Calculated properties

| compound | space group | theory | result |
|---|---|---|---|
| B2CS | I-42d | r²SCAN | 1D u_rms(B) at 298 K 0.057 angstrom; 1D u_rms(C) at 298 K 0.052 angstrom; 1D u_rms(S) at 298 K 0.047 angstrom |
| delafossite AgAlO2 | R-3m, rhombohedral | r²SCAN | 1D u_rms(Ag) at 298 K 0.076 angstrom; 1D u_rms(Al) at 298 K 0.061 angstrom; 1D u_rms(O) at 298 K 0.066 angstrom |
| monoclinic RbLi2Ga2(BO3)3 | P2/c, monoclinic | r²SCAN | 1D u_rms(Rb) at 298 K 0.139 angstrom; 1D u_rms(Li) at 298 K 0.111 angstrom; 1D u_rms(Ga) at 298 K 0.089 angstrom; 1D u_rms(B) at 298 K 0.091 angstrom; 1D u_rms(O) at 298 K 0.110 angstrom |
| L12 MnZn3 | - | r²SCAN | 1D u_rms(Mn) at 298 K 0.079 angstrom; 1D u_rms(Zn) at 298 K 0.086 angstrom |
| SrLaMgRuO6 | Pc | r²SCAN | 1D u_rms(Sr) at 298 K 0.080 angstrom; 1D u_rms(La) at 298 K 0.077 angstrom; 1D u_rms(Mg) at 298 K 0.068 angstrom; 1D u_rms(Ru) at 298 K 0.054 angstrom; 1D u_rms(O) at 298 K 0.085 angstrom |
| monoclinic ordered Ga0.75Al0.25N | Pm, monoclinic | r²SCAN | 1D u_rms(Ga) at 298 K 0.057 angstrom; 1D u_rms(Al) at 298 K 0.057 angstrom; 1D u_rms(N) at 298 K 0.061 angstrom |
| monoclinic Sr2Sn(OH)8 | P21/c, monoclinic | r²SCAN | 1D u_rms(Sr) at 298 K 0.093 angstrom; 1D u_rms(Sn) at 298 K 0.078 angstrom; 1D u_rms(O) at 298 K 0.108 angstrom; 1D u_rms(H) at 298 K 0.167 angstrom |
| orthorhombic RbHo2Cu3S5 | Cmcm, orthorhombic | r²SCAN | 1D u_rms(Rb) at 298 K 0.121 angstrom; 1D u_rms(Ho) at 298 K 0.084 angstrom; 1D u_rms(Cu) at 298 K 0.147 angstrom; 1D u_rms(S) at 298 K 0.088 angstrom |
| monoclinic NaCl·2H2O | P21/c, monoclinic | r2SCAN+rVV10 | 1D u_rms(Na) at 298 K 0.160 angstrom; 1D u_rms(O) at 298 K 0.170 angstrom; 1D u_rms(H) at 298 K 0.222 angstrom; 1D u_rms(Cl) at 298 K 0.163 angstrom |
| orthorhombic BaCaMgSbP | Cmc21, orthorhombic | r2SCAN+rVV10 | 1D u_rms(Ba) at 298 K 0.114 angstrom; 1D u_rms(Ca) at 298 K 0.107 angstrom; 1D u_rms(Mg) at 298 K 0.104 angstrom; 1D u_rms(Sb) at 298 K 0.096 angstrom; 1D u_rms(P) at 298 K 0.105 angstrom |
| trigonal Ba3ZrSn2O9 | P-3m1, trigonal | r²SCAN | 1D u_rms(Ba) at 298 K 0.076 angstrom; 1D u_rms(Zr) at 298 K 0.053 angstrom; 1D u_rms(Sn) at 298 K 0.050 angstrom; 1D u_rms(O) at 298 K 0.088 angstrom |
| orthorhombic Zr2MoO4(PO4)2 | Pbcn, orthorhombic | r²SCAN | 1D u_rms(Zr) at 298 K 0.075 angstrom; 1D u_rms(Mo) at 298 K 0.084 angstrom; 1D u_rms(P) at 298 K 0.079 angstrom; 1D u_rms(O) at 298 K 0.129 angstrom |
| hexagonal La3AgSnSe7 | P63, hexagonal | r2SCAN+rVV10 | 1D u_rms(Ag) at 298 K 0.136 angstrom; 1D u_rms(La) at 298 K 0.096 angstrom; 1D u_rms(Sn) at 298 K 0.099 angstrom; 1D u_rms(Se) at 298 K 0.099 angstrom |
| orthorhombic BaMgZnS3 | Cmcm, orthorhombic | r²SCAN | 1D u_rms(Ba) at 298 K 0.114 angstrom; 1D u_rms(Mg) at 298 K 0.110 angstrom; 1D u_rms(Zn) at 298 K 0.098 angstrom; 1D u_rms(S) at 298 K 0.098 angstrom |
| PdBi | P63/mmc | r²SCAN | 1D u_rms(Pd) at 298 K 0.111 angstrom; 1D u_rms(Bi) at 298 K 0.104 angstrom |
| orthorhombic TlMo2O2Cl7 | Pmmn, orthorhombic | r2SCAN+U+rVV10 | 1D u_rms(Tl) at 298 K 0.205 angstrom; 1D u_rms(Mo) at 298 K 0.131 angstrom; 1D u_rms(O) at 298 K 0.172 angstrom; 1D u_rms(Cl) at 298 K 0.162 angstrom |